DFT results

Q: What does r2SCAN give for the (001) surface of BaNi3Ga2 [P-1] (13.9 Å film)?
A: The density of states within about 0.2 eV of the Fermi level is 0.690 states/eV per atom.

Task: estimate the HISS result for the (1 1 0) face of radium fluoride [Fm$\bar{3}$m] (9.0 Å thick film).
Answer: computed smallest direct gap 7.766 eV

Task: estimate the PBEsol result for the Co$_{Rh}$ defect in C15 LaRh$_2$ (on 1 of 16 sublattice sites).
Answer: density of states within about 0.4 eV of the Fermi level 0.806 states/eV per atom

Q: What does r²SCAN+D3(BJ) give for the I$_{S}$ defect (site 1 of 2) in 4Hb-tantalum(IV) sulfide (on 1 of 24 sublattice sites)?
A: The substitution energy is 1.11 eV.